Q: What does PBEsol give for Ni2CuAl (110) (Pmmm, no. 47) (slab thickness = 8.2 Å)?
A: The DOS within ~0.2 eV of EF is 0.443 states/eV per atom.

Q: What does PET-OMAD-S (machine-learned potential) give for Cu3Ti-type Cu3Sn (001) (slab thickness = 14.3 Å)?
A: The E_surf is 0.86 J/m2.

Task: estimate the PBEsol result for C replacing N (site 2 of 2) in Ga7N2P3As2 (P1, no. 1) (1 out of 4) (remark: doubtful).
Answer: ΔE_sub 1.74 eV

Q: What does r2SCAN give for ZrTa2N (100) (P4/nmm, no. 129) (slab thickness = 4.9 Å)?
A: The E_surf is 2.61 J/m2.